Computed values

crystal, system, method, remark, "log10 of the equilibrium fractional coverage by the intact molecule at 250 °C, ignoring reactions"
"SiOCH, modeled as methylated amorphous SiO₂ with 2.8 Si-CH₃ and 1.4 OH per nm²", "tricarbonyl(cycloheptatriene)molybdenum adsorbed, 1.45 nm² periodic slab, gas held at 10 Pa", transition-state theory on HSE06-D3(BJ)//r2SCAN+rVV10, not checked against measurements; one patch of a glass that a learned potential made; the slab may have a lower form, -6.7